Q: What does r2SCAN give for Ge-doped InAs (F-43m, 6.25% of As sites substituted, 1.1×10²¹ cm⁻³) (periodic impurity array (q = 0), undoped r2SCAN+rVV10 latt. params., w/o SOC) (remark: not checked against measurements)?
A: The band velocity relative to the undoped band's (corrected for the array's band folding, at the Fermi surface) is 1.04, the spectral weight kept by the unfolded band (at the Fermi surface) is 75 %, the share of the band on Ge (at the Fermi surface) is 13 % and the share of the band on the replaced atom before doping (at the Fermi surface) is 4.5 %.

Task: estimate the HSE06 result for silicon at the hafnium position in ordered Hf0.5Zr0.5O2 [P-1] (ordered alloy) (remark: the carriers may be the host's own; a charge may not be stable).
Answer: highest stable charge 4 e

Q: What does ωB97X-D3(BJ) give for the gas-phase oxidative addition WCp2 + NH3 → WH(NH2)Cp2?
A: The reaction entropy at 298 K and 1 bar is -169.1 J/(mol K) and the zero-point contribution to the reaction enthalpy is 8.7 kJ/mol.

Q: What does HSE06 (relaxed in HSE06) + transition-state theory with r²SCAN prefactors give for a single H substituting for one O in amorphous In–Zn oxide of composition In:Zn = 1:1 (per-site values, averaged) (remark: a learned potential made the glass; not checked against measurements; in r2SCAN it would probably ionise first at some sites)?
A: The log10 of the lowest-barrier hop's rate per second (charge +1, from H on metal to a hydroxyl, at 100 °C) is -2.5, the log10 of the lowest-barrier hop's rate per second (charge +1, from H on metal to a hydroxyl, at 250 °C) is 2.0 and the log10 of the lowest-barrier hop's rate per second (charge +1, from H on metal to a hydroxyl, at 400 °C) is 4.5.

Task: estimate the r²SCAN+rVV10 result for the Cl adatom on clean rutile SnO2(110) (surface coverage 0.78 /nm²) (remark: not checked against measurements; depends on the slab's thickness).
Answer: adsorption energy (negative if bound) -1.72 eV and adsorption energy (against half a free Cl2 molecule) -0.41 eV

Q: What does r2SCAN give for C on N's site next to O on N's site in BN [F-43m] (in its lowest form at each charge) (remark: one charge would lose its carrier to a band; not checked against measurements)?
A: The transition level above valence band (+1/0) is -0.10 eV, the pressure coefficient of the transition level's height above the valence band (+1/0) is -1 meV/GPa and the pressure coefficient of the transition level's depth below the conduction band (+1/0) is 4 meV/GPa.

Task: estimate the scalar-relativistic r²SCAN result for an isolated system of one neutral arsenic atom and one neutral lanthanum atom (lowest electronic state found, positive when La carries the partial positive charge).
Answer: dipole moment (0.7 Å apart) 0.71 D, dipole moment (0.8 Å apart) 1.50 D, dipole moment (0.9 Å apart) 2.54 D, dipole moment (1 Å apart) 3.50 D, dipole moment (1.1 Å apart) 4.01 D and dipole moment (1.2 Å apart) 4.04 D

Task: estimate the ωB97X-D3(BJ) result for gaseous Mo(allyl)(CO)2 (name: (allyl)dicarbonylmolybdenum) (remark: a ground state's spin is unsure).
Answer: zero-point energy 2.365 eV

Task: estimate the PW6B95-D3(BJ)//ωB97X-D3(BJ) result for the gas-phase formation of BCl2N(CH3)2 and HCl from BCl3 and HN(CH3)2 by protonolysis.
Answer: reaction enthalpy at 298 K -66.7 kJ/mol

Task: estimate the G₀W₀@r²SCAN + r²SCAN relaxation energies result for rhenium at the zirconium position in monoclinic ZrO2 [P21/c] (remark: spin-orbit coupling matters here, and is left out; less sure for a partly filled d or f shell; the host's gap may be too narrow; not converged with the cell's size; not checked against measurements).
Answer: transition level above valence band (+3/+2) 1.38 eV

Q: What does PBEsol give for polar orthorhombic (Pca21) ZrO2 with Y on 6.25% of the cation sites and compensating vacancies on 1.56% of the O sites ((111) film, biaxial strain ε = -3%, one quasi-random cation arrangement in a Zr30Y2O63 cell) (remark: not checked against measurements)?
A: The lattice constant a is 5.192 Å, the lattice constant b is 5.021 Å and the lattice constant c is 5.072 Å.

Q: What does HSE06 (partly with r²SCAN force constants) + T-matrix and Boltzmann transport give for substitutional silicon in diamond (C) (zero net charge) (remark: the same calculation in r2SCAN missed its lab check)?
A: The threshold defect concentration (lowering the lattice thermal conductivity at 300 K by 10%) is 2.5e+18 cm⁻³ and the threshold defect concentration (lowering the lattice thermal conductivity at 300 K by 50%) is 4.8e+19 cm⁻³.